DFT results

formula, system, theory, density of electronic states g(E) within roughly 0.2 eV on either side of the Fermi level [states/eV per atom], average electron speed at the Fermi level [10⁵ m/s]
Ir, P = 20 GPa, DFT-PBEsol, 0.827, 8.543